Simulation summary

La2NiCuO6 (R-3, No. 148), (11-20) facet, 5.4-Å-thick slab
functional: r2SCAN meta-GGA
electronic DOS in a window of about ±0.2 eV centered on the Fermi energy: 0.303 states/eV per atom
DOS spin polarization near EF: -39.48 %
largest atomic spin magnetic moment: 0.885 μ_B

SrAg2Zn (R3m, No. 160), (11-20) facet, 9.1-Å-thick slab
functional: rev-vdW-DF2
electronic DOS in a window of about ±0.2 eV centered on the Fermi energy: 0.427 states/eV per atom

Mg4Pt2Ga3 (C2/m, No. 12)
functional: GGA-PBEsol
electronic DOS in a window of about ±0.2 eV centered on the Fermi energy: 0.252 states/eV per atom
G_VRH: 40.39 GPa
modulus of elasticity (Hill average): 103.7 GPa
VRH Poisson's ratio: 0.284
polycrystalline longitudinal sound velocity: 4.288 km s⁻¹
isotropic aggregate VS: 2.354 km s⁻¹

LaSnSe (I4/mmm, No. 139)
functional: HSE06 hybrid DFT
electronic DOS in a window of about ±0.2 eV centered on the Fermi energy: 0.376 states/eV per atom